Task: estimate the r2SCAN+rVV10 shifted to the HSE06 gap result for Al2S2IBr in Cm.
Answer: long-wavelength limit of the optical refractive index n∞ 2.01, ε_inf 4.04, refractive index at a wavelength of 589 nm 2.07, long-wavelength refractive-index anisotropy 0.139, Δn(589 nm) 0.152 and Abbe number 25

Task: estimate the r2SCAN shifted to the HSE06 gap result for K3LiPd2O6 in C2/m.
Answer: long-wavelength limit of the optical refractive index n∞ 2.32, ε_inf 5.40, refractive index at a wavelength of 589 nm 2.48, long-wavelength refractive-index anisotropy 0.298, Δn(589 nm) 0.374 and Abbe number 9.8

Q: What does r2SCAN shifted to the HSE06 gap give for BaAl4O7 in Pmn21?
A: The long-wavelength limit of the optical refractive index n∞ is 1.64, the ε_inf is 2.69, the refractive index at a wavelength of 589 nm is 1.65, the long-wavelength refractive-index anisotropy is 0.005, the Δn(589 nm) is 0.006 and the Abbe number is 60.

Q: What does r2SCAN shifted to the HSE06 gap give for CaZrGe2O7 in C2?
A: The long-wavelength limit of the optical refractive index n∞ is 1.79, the ε_inf is 3.22, the refractive index at a wavelength of 589 nm is 1.82, the long-wavelength refractive-index anisotropy is 0.036, the Δn(589 nm) is 0.037 and the Abbe number is 47.

Q: What does r2SCAN shifted to the HSE06 gap give for Rb4PbU3O12 in Im-3m?
A: The long-wavelength limit of the optical refractive index n∞ is 2.05, the ε_inf is 4.22, the refractive index at a wavelength of 589 nm is 2.12, the Abbe number is 21, the direct absorption edge (α = 1 μm⁻¹) is 4.29 eV and the calculated onset energy in excess of the band gap Eg is 0.81 eV.

Q: What does r2SCAN+rVV10 shifted to the HSE06 gap give for C12H12CoN10O2 in P21/c?
A: The long-wavelength limit of the optical refractive index n∞ is 1.76, the ε_inf is 3.09, the refractive index at a wavelength of 589 nm is 1.79, the long-wavelength refractive-index anisotropy is 0.418, the Δn(589 nm) is 0.456 and the Abbe number is 30.

Q: What does r2SCAN+rVV10 shifted to the HSE06 gap give for C10H10Cl2N2Si in P-1?
A: The long-wavelength limit of the optical refractive index n∞ is 1.85, the ε_inf is 3.41, the refractive index at a wavelength of 589 nm is 1.91, the long-wavelength refractive-index anisotropy is 0.367, the Δn(589 nm) is 0.445 and the Abbe number is 16.

Q: What does r2SCAN+rVV10 shifted to the HSE06 gap give for Y2CuInTe4 in Cmcm?
A: The long-wavelength limit of the optical refractive index n∞ is 3.26, the ε_inf is 10.6, the refractive index at a wavelength of 589 nm is 3.96, the long-wavelength refractive-index anisotropy is 0.067, the Δn(589 nm) is 0.225 and the direct absorption edge (α = 1 μm⁻¹) is 1.21 eV.